First-principles data

Ni$_2$CuZn [P4/mmm], (112) facet, sites: 1 | RPA, on RPBE's structures | E$_{ads}$(C) from the RPA: 1.54 eV | E$_{ads}$(O) from the RPA: -0.14 eV | ΔΔE_ads(C − O) at the RPA level: 1.68 eV